Computed values

r2SCAN run on Ag₂Ir₂O₅ (P2/m, no. 10) finished: V/N = 11.9 Å^3/atom
r²SCAN+rVV10 run on AgGaSnO₂ (P-3, no. 147) finished: formation enthalpy = -1.22 eV/atom
r²SCAN+U run on CuSO₄ (Pnma, no. 62) finished: site magnetic moment (max.) = 0.76 μ_B, magnetic polarization J = 0.00 T, energy of the lowest non-ferromagnetic order relative to the ferromagnetic state = -10 meV per magnetic atom [experiment: ordered moment 0.83 μB (for Cu, 4.2 K)]
r²SCAN+U run on MnFe3F12 (C2/c) finished: V/N = 12.6 Å^3/atom
r²SCAN+rVV10 run on Cu₂HgRuSe₄ (P2₁, no. 4) finished: calculated band gap = 0.00 eV
G0W0 with the Bethe-Salpeter equation (from r²SCAN) run on Rb₃LuNb₂O₈ (P-3m1, no. 164) finished: calculated G0W0+BSE optical gap = 5.27 eV, lowest direct exciton energy (G0W0+BSE) = 5.37 eV, calculated exciton binding energy Eb accounted for in the optical band gap = 1.60 eV
r²SCAN+U+rVV10 run on FeAl₂O₄ (I4₁/amd, no. 141) finished: G-modulus = 85 GPa, Young modulus = 224 GPa [experiment: FeAl2O4 (hercynite spinel, Fd-3m): shear modulus 84 GPa]
r²SCAN+rVV10 run on NiCo3S4 (R-3m) finished: formation enthalpy = -0.41 eV/atom
r2SCAN run on MgTiTa₂N₄ (Pmma, no. 51), (011) surface finished: electron work function = 3.62 eV
HSE06 run on CuCoO₂ (P6₃/mmc, no. 194) finished: K_HSE06 = 203 GPa, shear modulus (HSE06) = 79 GPa, elastic modulus E at the HSE06 level = 210 GPa
r2SCAN run on MoFe₂ (Fd-3m, no. 227) finished: formation enthalpy = 0.15 eV/atom
r2SCAN run on MnBe₃ (R-3m, no. 166) finished: G-modulus = 138 GPa, Young modulus = 292 GPa